{"compound": "monoclinic HfO2", "system": "S substituting for O, charge +4, on the O site with 3 Hf at 2.04 to 2.14 Å, atom: O with 1 S at 1.63 Å and 3 Hf at 2.21 to 2.40 Å, 1.6 Å from the defect", "method": "r²SCAN", "remark": "metastable, as the same atoms form a lower defect", "QTAIM atomic charge of O in the ground state [e]": -1.26, "change in O Bader charge relative to the perfect crystal [e]": 0.03}
{"compound": "single Hf adatom on the Mo(211) surface", "method": "transition-state theory on PBEsol with r²SCAN+rVV10's prefactor", "remark": "the same calculation in r2SCAN+rVV10 missed its lab check on barriers", "single-path hopping rate in the second most favorable direction at 25 °C [s⁻¹]": 8.7e-32, "single-path hopping rate in the second most favorable direction at 100 °C [s⁻¹]": 4.9e-23, "single-path hopping rate in the second most favorable direction at 250 °C [s⁻¹]": 4.7e-13, "single-path hopping rate in the second most favorable direction at 400 °C [s⁻¹]": 1.6e-07}